DFT results

PET-OMat-S (machine-learned potential) predicts that CoAg3 (I4/mmm, #139) (remark: not the ground state) has a formation enthalpy of 0.3 eV per atom.
DFT-r2SCAN predicts that SnPb5Te6 (C2/m, #12) has a formation enthalpy of -0.5 eV per atom.